Simulation summary

## a single Rh adatom at an A step (with a square microfacet), with Ag in every second site of its edge, of Rh(111)
r2SCAN+rVV10 results
remark: this method missed its lab check on metal adatoms; the adatom is metastable, as it's lower once it enters or rearranges the surface; the slab's magnetism may be an artefact; the added element's arrangement is assumed
adsorption energy at the step's foot, from the free atom (negative if bound): -5.199 eV

## a single Ir adatom at a B step (with a triangular microfacet), with In in every second site of its edge, of Ir(111)
r2SCAN+rVV10 results
remark: this method missed its lab check on metal adatoms; the adatom is metastable, as it's lower once it enters or rearranges the surface; the program warned about an electronic state; the added element's arrangement is assumed
adsorption energy at the step's foot, from the free atom (negative if bound): -6.483 eV

## single Ru adatom at a type-A step edge (square microfacet) of Ru(0001) with every third edge atom replaced by Ge
r2SCAN+rVV10 results
remark: this method missed its lab check on metal adatoms; functionals disagree on its spin; the slab's magnetism may be an artefact; the added element's arrangement is assumed
adsorption energy at the step's foot, from the free atom (negative if bound): -6.271 eV

## isolated Co adatom at the B-type step (triangular microfacet) on Cu(111)
PBEsol results
remark: the same calculation in r2SCAN+rVV10 missed its lab check on metal adatoms
adsorption energy at the step's foot, from the free atom (negative if bound): -4.181 eV

## one adsorbed Al atom at an A-type step (square, {100}-like step face) on Al(111)
r2SCAN+rVV10 results
remark: this method missed its lab check on metal adatoms
adsorption energy at the step's foot, from the free atom (negative if bound): -3.634 eV

## Mo/Mo(110), single adatom at a close-packed step with alternating Mo and Co edge atoms
PBEsol results
remark: the same calculation in r2SCAN+rVV10 missed its lab check on metal adatoms; the added element's arrangement is assumed
adsorption energy at the step's foot, from the free atom (negative if bound): -6.490 eV